Calculated properties

With HSE06, we obtain for InCuO (#11) a density of states within about 0.4 eV of the Fermi level of 0.066 states/eV per atom.